Computed values

| crystal | symmetry | system | functional | remark | result |
|---|---|---|---|---|---|
| Ti₅Co₄Al | P4/mmm, No. 123 | (110) surface, 6.1 Å thick layer | MACE-MPA-0 (machine-learned potential) | - | γ_surf 1.8 J/m^2 |
| SnC₄Si₇ | Cm, No. 8 | - | PBEsol | - | computed band gap E_g 0.0 eV |
| YNi₂SiP | I4mm, No. 107 | - | PBEsol | - | minimum optical phonon frequency ω_min at the Γ point (imaginary modes negative) 154.2 cm-1 |
| KMnCO₃F | P-6c2, No. 188 | Au substitutional on Mn, substitution level 1/6 | vdW-DF-C09 | not the ground state; doubtful | computed widest gap in the density of states around E_F 0.534 eV |
| La₂InGa | P4/mmm, No. 123 | Cu substitutional on Ga, substitution level 1/8 | r2SCAN | - | N(E) within ~0.4 eV of E_F 0.644 states/eV per atom |
| ZnAl | P4/mmm | (110) surface, 11.9 Å film | HSE06 | - | N(E) within ~0.2 eV of E_F 0.323 states/eV per atom |
| Pb₇STe₆ | P-1, No. 2 | Na substitutional on Pb (site 4 of 4), substitution level 1/14 | HSE06 | - | energy of substitution -0.4 eV |
| EuBi₂O₄Br | P4/mmm, No. 123 | Ca substitutional on Eu, substitution level 1/4 | PBEsol | - | energy of substitution 1.6 eV |
| Mo₂PtC | P-3m1, No. 164 | - | r²SCAN+SOC | - | N(E) within ~0.4 eV of E_F 0.670 states/eV per atom |
| PdAuSnSb | P3m1, No. 156 | - | r²SCAN+SOC | doubtful: it includes the strain energy of another functional's geometry | ΔE_f -0.3 eV atom⁻¹ |
| Cu2HfS3 | P21/m | (100) surface, 12.1 Å film | rev-vdW-DF2 | - | computed minimum direct energy gap 0.562 eV |
| TlI3 | Pnma | - | optPBE-vdW | - | computed minimum direct energy gap 1.886 eV |